formula & system & theory & remark & result \\
\hline
F on O's site in amorphous In-Zn oxide (In:Zn = 5:1) & charge +1, as a fluoride ion, with F bonded to In at 2.19 Å, In at 2.26 Å, In at 2.58 Å & r²SCAN & a learned potential made the glass & highest harmonic wavenumber of the defect's atoms, with the host held 350 cm-1; Bader charge of that F -0.81 e \\
amorphous In$_{2}$O$_{3}$ containing an F_i defect & charge state -1, fluoride ion, F–In bond lengths 2.29, 2.29 and 2.56 Å & r²SCAN & a learned potential made the glass & highest harmonic wavenumber of the defect's atoms, with the host held 328 cm-1; Bader charge of that F -0.82 e \\
oxygen interstitial defect in amorphous In-Ga-Zn oxide of metal composition In:Ga:Zn = 1:3:6 & charge -2, as an oxide ion, with O bonded to Ga at 1.83 Å, Ga at 1.99 Å, In at 2.14 Å & r²SCAN & a learned potential made the glass & highest harmonic wavenumber of the defect's atoms, with the host held 668 cm-1; Bader charge of that O -1.33 e \\
fluorine interstitial defect in amorphous In-Ga-Zn oxide of metal composition In:Ga:Zn = 1:4:1 & Q = -1, fluoride ion, CN = 2, r(Ga–F) = 1.84/2.19 Å & r²SCAN & a learned potential made the glass & highest harmonic wavenumber of the defect's atoms, with the host held 478 cm-1; Bader charge of that F -0.79 e \\
O interstitial in an amorphous In-Zn mixed oxide (In:Zn = 1:3 by moles of metal) & charge -2, as an oxide ion, with O bonded to Zn at 1.98 Å, Zn at 1.99 Å, Zn at 2.03 Å, In at 2.18 Å & r²SCAN & a learned potential made the glass & highest harmonic wavenumber of the defect's atoms, with the host held 498 cm-1; Bader charge of that O -1.29 e \\
fluorine interstitial defect in amorphous In-Ga-Zn oxide of metal composition In:Ga:Zn = 1:2:1 & net charge -1, threefold-coordinated fluoride, F–Ga distance 2.03 Å, F–In distances 2.32 and 2.58 Å & r²SCAN & a learned potential made the glass & highest harmonic wavenumber of the defect's atoms, with the host held 329 cm-1; Bader charge of that F -0.81 e \\
an interstitial O2 molecule in amorphous In-Ga oxide (In:Ga = 2:1) & charge 0, as a triplet O2 molecule, with O bonded to In at 2.33 Å, In at 2.52 Å, and O bonded to In at 2.64 Å, In at 2.65 Å & r²SCAN & a learned potential made the glass & highest harmonic wavenumber of the defect's atoms, with the host held 1343 cm-1; mean Bader charge of that O -0.16 e \\
Cl on O's site in amorphous In-Zn oxide (In:Zn = 2:1) & charge +1, as a chloride ion, with Cl bonded to In at 2.53 Å, Zn at 2.58 Å, In at 2.76 Å, In at 2.80 Å & r²SCAN & a learned potential made the glass & highest harmonic wavenumber of the defect's atoms, with the host held 240 cm-1; Bader charge of that Cl -0.66 e \\